Q: What does rev-vdW-DF2 give for outward hopping of atomic N at the Ru(10-10) facet (the most weakly bound atom of an adsorbed layer of 10.1 N atoms/nm² (7 per cell), with the others left on the surface, from its most stable site up to 2.15 Å deep to that on the surface) (remark: not checked against measurements; metastable, as a structure with another adatom moved lies lower; the saddle leads to a state with another adatom moved)?
A: The overall barrier (without zero-point energy) is 0.40 eV, the zero-point correction to the barrier is -0.03 eV and the rate prefactor (300 °C) is 9.6e+12 s⁻¹.

Task: estimate the RPBE//r²SCAN+rVV10 result for the ligand transfer F* + BBr3 → Br* + BFBr2, which hands Br to a top Zr atom (originally bonded to 5 F and 3 O) on fluorinated monoclinic ZrO2(-111), with 18.0 F per nm² (1.33 nm² cell) (remark: r2SCAN+rVV10 missed its lab check on barriers; a higher saddle may lie on the way; includes a rearrangement after desorption; the starting site has a lower form; the surface is metastable, as it has a lower form).
Answer: overall barrier (largest rise from any state to a later one, desorption included) 1.60 eV

Q: What does r²SCAN+rVV10 give for the etch step *TaF3 + *F → TaF4(g) (the Ta is an adatom, and takes F from the terrace) on Ta(110) with a terrace F coverage of 0.8 nm⁻² (1.23 nm² cell) (remark: not checked against measurements; a higher saddle may lie on the way; the open-shell product is less sure)?
A: The overall barrier (largest rise from any state to a later one, desorption included) is 3.90 eV.

Task: estimate the HSE06-D3(BJ)//r²SCAN+rVV10 result for the reaction O-H* + HfCl4 → O-HfCl3* + HCl (first ligand exchange) on hydroxylated monoclinic HfO2(-111), with 2.3 terminal OH and 2.3 bridging OH per nm² (1.31 nm² cell) (remark: r2SCAN+rVV10 missed its lab check on barriers).
Answer: overall barrier (largest rise from any state to a later one, desorption included) 1.27 eV

Q: What does rev-vdW-DF2//r²SCAN+rVV10 give for the reaction O-H* + Ta(NtBu)(NEt2)3 → O-Ta(NtBu)(NEt2)2* + HNEt2 (first ligand exchange) on hydroxylated (0001) surface of α-Al2O3 with a bridging OH density of 15.3 nm⁻² (1.37 nm² cell) (remark: r2SCAN+rVV10 missed its lab check on barriers; includes a rearrangement after desorption)?
A: The overall barrier (largest rise from any state to a later one, desorption included) is 1.10 eV.

Q: What does r²SCAN+rVV10 on rescaled rev-vdW-DF2 geometries give for nitrogen ingress at the (100) face of rhodium (the most weakly bound atom of an adsorbed layer of 10.4 N atoms/nm² (6 per cell), with the others left on the surface, from its most stable site up to 2.15 Å deep to that 2.15 to 4.3 Å deep) (remark: not checked against measurements; a whole plane shifted sideways, so it may depend on the slab's size; metastable, as a structure with one of the layer's atoms under the surface lies lower)?
A: The overall barrier (without zero-point energy) is 0.84 eV.

Q: What does r²SCAN+rVV10 give for the ligand transfer F* + Al(NMe2)3 → NMe2* + AlF(NMe2)2, which hands NMe2 to a top Li atom (originally bonded to 5 F) on LiF(100) slab (1.18 nm² cell) (remark: this method missed its lab check on barriers; a higher saddle may lie on the way; a lower path may exist; a surface atom is also pulled from its site; the product has a lower form; the saddle may be that of another motion)?
A: The overall barrier (largest rise from any state to a later one, desorption included) is 4.22 eV.

Task: estimate the RPBE//r²SCAN+rVV10 result for the reaction O-H* + InEt2(hmds) → O-InEt2* + SiMe3(NHSiMe3) (first ligand exchange; hmds = bis(trimethylsilyl)amido) on hydroxylated (111) surface of bixbyite-type In2O3, bearing 3.4 bridging OH groups per square nanometre (1.78 nm² cell) (remark: r2SCAN+rVV10 missed its lab check on barriers; the path ends above the lowest product, and the step's own rise may be far lower).
Answer: overall barrier (largest rise from any state to a later one, desorption included) 0.59 eV

Task: estimate the rev-vdW-DF2//r²SCAN+rVV10 result for the ligand transfer F* + SiCl(CH3)3 → Cl* + SiF(CH3)3, which hands Cl to a top Zr atom (originally bonded to 6 F) on ZrF4(100) in the β phase (1.54 nm² cell) (remark: r2SCAN+rVV10 missed its lab check on barriers; a lower path may exist; a more strongly bound state lies off this path).
Answer: overall barrier (largest rise from any state to a later one, desorption included) 0.94 eV

Task: estimate the BEEF-vdW on rescaled rev-vdW-DF2 geometries result for outward diffusion of H at the Cu(100) surface (the most weakly bound atom of an adsorbed layer of 15.4 H atoms/nm² (9 per cell), with the others left on the surface, from its most stable site 2.15 to 4.3 Å deep to that up to 2.15 Å deep) (remark: not checked against measurements; metastable, as a structure with another adatom moved lies lower; the saddle leads to a state with another adatom moved).
Answer: overall barrier (without zero-point energy) 0.13 eV

Task: estimate the rev-vdW-DF2//r²SCAN+rVV10 result for the ligand transfer F* + PCl3 → Cl* + PFCl2, which hands Cl to a top Zn atom (originally bonded to 4 F and 1 O) on (10-10) surface of fluorinated wurtzite-type ZnO, 11.9 F atoms/nm² (1.34 nm² cell) (remark: r2SCAN+rVV10 missed its lab check on barriers; a higher saddle may lie on the way; the barrier may be largely the molecule's release from another site; the product has a lower form; the surface is metastable, as it has a lower form).
Answer: overall barrier (largest rise from any state to a later one, desorption included) 0.56 eV

Q: What does RPBE on rescaled rev-vdW-DF2 geometries give for inward diffusion of F at the Al/Ir-terminated IrAl(110) surface (the most weakly bound atom of an adsorbed layer of 5.9 F atoms/nm² (3 per cell), with the others left on the surface, from its most stable site on the surface to that up to 2.15 Å deep) (remark: not checked against measurements; a whole plane shifted sideways, so it may depend on the slab's size; the saddle leads to a state with another adatom moved)?
A: The overall barrier (without zero-point energy) is 5.25 eV.

Q: What does BEEF-vdW on rescaled rev-vdW-DF2 geometries give for fluorine ingress at the (111) face of molybdenum (the most weakly bound atom of an adsorbed layer of 5.8 F atoms/nm² (3 per cell), with the others left on the surface, from its most stable site up to 2.15 Å deep to that 2.15 to 4.3 Å deep) (remark: not checked against measurements)?
A: The overall barrier (without zero-point energy) is 0.32 eV.

Q: What does r²SCAN+rVV10 give for the reaction O-Y(MeCp)2* + H2O → O-Y(MeCp)(OH)* + MeCpH (co-reactant's ligand exchange; following O-H* + Y(MeCp)3 → O-Y(MeCp)2* + MeCpH; the grafted Y is bonded to one O and one OH of the surface) on hydroxylated (111) surface of bixbyite-type Y2O3, bearing 3.1 bridging OH groups per square nanometre (1.94 nm² cell) (remark: this method missed its lab check on barriers; the barrier may be largely the molecule's release from another site; the path ends above the lowest product, and the step's own rise may be far lower)?
A: The overall barrier (largest rise from any state to a later one, desorption included) is 1.43 eV.

Task: estimate the RPBE//r²SCAN+rVV10 result for the etch step (*Ge)SiF3 + F(g) → *Ge• + SiF4(g) (F• breaking the last Si-Ge back bond, from the Si side) on Ge(111), with one H on each top Ge atom (1.25 nm² cell) (remark: r2SCAN+rVV10 missed its lab check on barriers; its electronic state is in doubt; no saddle was found; semilocal DFT tends to lower or remove radicals' barriers).
Answer: overall barrier (largest rise from any state to a later one, desorption included) 0.00 eV

Q: What does BEEF-vdW on rescaled rev-vdW-DF2 geometries give for F out-diffusion at the Si/Ti-terminated Ti5Si3(0001) surface (the most weakly bound atom of an adsorbed layer of 4.2 F atoms/nm² (2 per cell), with the others left on the surface, from its most stable site 2.15 to 4.3 Å deep to that up to 2.15 Å deep) (remark: not checked against measurements)?
A: The overall barrier (without zero-point energy) is 2.21 eV.

Task: estimate the HSE06-D3(BJ)//r²SCAN+rVV10 result for the ligand transfer F* + SiCl(CH3)3 → Cl* + SiF(CH3)3, which hands Cl to a top Al atom (originally bonded to 5 F) on α-AlF3(01-12), 5c site (1.92 nm² cell) (remark: r2SCAN+rVV10 missed its lab check on barriers; a more strongly bound state lies off this path; the ligand ends on another atom).
Answer: overall barrier (largest rise from any state to a later one, desorption included) 1.04 eV

Task: estimate the HSE06-D3(BJ)//r²SCAN+rVV10 result for the reaction Cl(g) + H* → HCl(g) (abstraction by a radical) at a surface Si atom on H-covered 4H-SiC(0001) (0.98 nm² cell) (remark: r2SCAN+rVV10 missed its lab check on barriers; no saddle was found).
Answer: overall barrier (largest rise from any state to a later one, desorption included) 0.31 eV